Simulation summary

Calculations on tetragonal TiBa₂SiP₄ in I-4, no. 82 with DFT-r2SCAN yield a magnetization M of 0.00 μB/atom.